1. Zr-Ti-Cu compound ZrTiCu, (110)-oriented film, ~9 Å thick, outermost Cu replaced by Au: DFT-r2SCAN magnetization M 0.36 μB/atom
2. Ru-Co-Cu compound Ru3Co7Cu4 (#156): PET-OMat-S (machine-learned potential) single-crystal elastic constant C44 67.21 GPa, Poisson's ratio (Voigt–Reuss–Hill average) 0.305
3. In5P4As (I-4): DFT-HSE06 calculated lowest direct bandgap 1.172 eV
4. MoReS3Te (#6): rVV10 cell volume per atom 20.4 Å³/atom
5. (100)-oriented Ag2CuSbSe4 surface (#121), 8.6 Å thin film: rev-vdW-DF2 mean density of states in a window of roughly ±0.2 eV centred on EF 0.528 states/eV per atom
6. Ta3Ru4Al (R-3m), (11-20) surface, 10.9 Å film: DFT-r2SCAN electron work function 4.70 eV
7. CsKV2N4 (I-4m2): DD-PBE0 calculated Eg 0.83 eV
8. KCl3 (P-1), S substituting for Cl (4-fold site), 1 in 24: DFT-PBEsol energy of substitution 1.34 eV
9. Ni-Mn-Ga compound Ni2MnGa (#139): MS0 mean density of states in a window of roughly ±0.2 eV centred on EF 0.378 states/eV per atom, average Fermi velocity 6.409 10⁵ m/s, spin polarization ratio near the Fermi energy 3.52 %, largest on-site spin moment 3.565 μB [expt.: Ni2MnGa (Fm-3m): ordered moment 2.27 μB (for Mn, 230 K, Mn on Mn site)]
10. BiO5PPb (#2): DFT-PBEsol electron band mass 0.66 mₑ
11. Ti3VC3 (titanium vanadium carbide) (#63), Ti(i)^{×}, cell size N_atoms = 28: DFT-r2SCAN maximum host-atom displacement 0.628 Å
12. Sc3Si2 (scandium silicide) (#127), As(Si), sublattice concentration 1/12: PET-OMat-S (machine-learned potential) energy of substitution -0.83 eV
13. Ni-Sn compound NiSn2 (#62), (010) slab, 6.0 Å thin film: TM (remark: doubtful) mean density of states in a window of roughly ±0.2 eV centred on EF 0.679 states/eV per atom
14. GaIn5P2Sb4 (#25), Ga(P)^{×} (next to 2 Ga and 2 In), cell size N_atoms = 24: DFT-HSE06 calculated energy of the lowest unoccupied state relative to the highest occupied state 0.000 eV
15. Sc-Au-Ga compound Sc2AuGa3 (#156): WC mean density of states in a window of roughly ±0.4 eV centred on EF 0.323 states/eV per atom
16. Hf2S7SeZr2 (#156), Br(S) (site 1 of 7), sublattice concentration 1/28: DD-RSH-CAM (remark: doubtful) calculated max. energy gap near EF 0.799 eV, total magnetic moment per cell 0.500 μB, largest on-site spin moment 0.078 μB